First-principles data

* tetragonal CeRu₂Si₂(100) [I4/mmm, no. 139], 8.3 Å thick: DFT-PBEsol density of states within about 0.2 eV of the Fermi level 1.437 states/eV per atom, spin polarisation near the Fermi level 19.13 %, largest spin moment on one atom 0.226 μB
* LiTa<sub>2</sub>S<sub>4</sub> [P-3m1]: optB88-vdW density of states within about 0.2 eV of the Fermi level 0.389 states/eV per atom